First-principles data

## bare (101) surface of anatase TiO₂, ordered monolayer of the amine C4H11N (R-NH2 → RNH2*, R = butyl)
BEEF-vdW on rev-vdW-DF2 geometries results
remark: this kind of calculation missed its lab check
packing density with the lowest energy per molecule among 2.58, 3.45 and 5.17: 2.58 molecules/nm²

## Sc-substituted wurtzite AlN (50% of all cation sites) with neighboring c-plane cation layers filled one by one, stress-free, Al24Sc24N48 cell, uniform polarization reversal through the layered hexagonal structure
DFT-LDA results
remark: not checked against measurements
switching barrier Eb: 15.8 meV per formula unit
ΔE between final and initial polarization states, E_final − E_initial, with dopants kept on their original sites: 0.0 meV per formula unit

## the reaction BHCl2* → BCl2* + H* on Ni(111)
rev-vdW-DF2 results
remark: not checked against measurements
reaction energy E_rxn, non-interacting separate adsorbates: -0.12 eV

## wurtzite ZnO (0001) slab model (space group P63mc, 4 cation layers, no substrate), 2×2 cell, with 2 × (F⁻ added on the positive face and H⁺ added on the negative face) per 36 Å² cell
PBEsol on r2SCAN+rVV10 geometries results
remark: not checked against measurements
surface energy σ (mean of both faces, relative to the crystal and free HF at 0 K): 0.33 J/m2
ΔE vs. bulk WZ (P63mc) + free HF at 0 K: 91.7 meV per cation